First-principles data

crystal  symmetry  theory  mean atomic volume [Å³/atom]
Ta4Pd  P-1  r2SCAN  17.4